Cr5B3 (chromium boride) [I4/mcm, no. 140] was studied in PBE, where its net magnetic moment μ equals 0.00 μB/atom. TiOS [Pmmn, no. 59] was studied in PBE, where its net magnetic moment μ equals 0.00 μB/atom.